Computed values

Compound; Space group; System; Method; Result
polar orthorhombic hafnium dioxide; Pca2_1; H-H pair (H_{i}–H_{i}), charge -2, C1 symmetry, local vibrational mode: the 6th highest of 6, shared by the defect's H and H; r²SCAN; "share of the mode's kinetic energy (on the defect's H with the shorter distance to its nearest Hf) 0.63; share of the mode's kinetic energy (on the defect's H with the longer distance to its nearest Hf) 0.23; share of the mode's kinetic energy (on an O 2.24 Å from the defect's H) 0.03; share of the mode's kinetic energy (on an O 2.27 Å from the defect's H) 0.02"
wurtzite gallium(III) nitride; P6_3mc; Mn-Li pair (Mn_{Ga}–Li_{Ga}), charge -2, Cs symmetry, local vibrational mode: the 8th highest of 8, in a phonon gap; r²SCAN; "share of the mode's kinetic energy (on the defect's Li) 0.32; share of the mode's kinetic energy (on an N 2.13 Å from the defect's Li) 0.28; share of the mode's kinetic energy (on a nearby Ga, the higher in share of 2 such) 0.08; share of the mode's kinetic energy (on a nearby Ga, the lower in share of 2 such) 0.08; share of the mode's kinetic energy (on a nearby Mn) 0.05; angle of the motion from the c axis (for the defect's Li) 71 degrees"
diamond-cubic germanium; Fd-3m; Si-N pair (Si_{Ge}–N_{Ge}), at the measured lattice, charge -1, Cs symmetry, local vibrational mode: the 3rd highest of 5, mainly a stretch of Ge-Si; r²SCAN; "share of the mode's kinetic energy (on the defect's Si) 0.77; share of the mode's kinetic energy (on a Ge 2.40 Å from the defect's Si) 0.18; angle of the motion from a ⟨111⟩ direction (for the defect's Si) 3 degrees"
4H-silicon carbide; -; defect pair of Si-site vanadium and a C-on-Si antisite, 4H polytype, charge 0, C1 symmetry, local vibrational mode: the 3rd highest of 6, mostly of atoms other than the defect's C, in a phonon gap; r²SCAN; "share of the mode's kinetic energy (on a C 1.63 Å from the defect's C) 0.21; share of the mode's kinetic energy (on a C 1.67 Å from the defect's C) 0.12; share of the mode's kinetic energy (on a C 1.69 Å from the defect's C) 0.10; share of the mode's kinetic energy (on a nearby C) 0.09; share of the mode's kinetic energy (on a C 1.68 Å from the defect's C) 0.08; share of the mode's kinetic energy (on the defect's C) 0.07"
bixbyite In2O3; Ia-3; Al on In's site, charge 0, S6 symmetry, local vibrational mode: the only one, in a phonon gap; r²SCAN; "share of the mode's kinetic energy (on an O 1.98 Å from the defect's Al, the 6th highest in share of 6 such) 0.02; angle of the motion from a ⟨111⟩ direction (for the defect's Al) 1 degrees"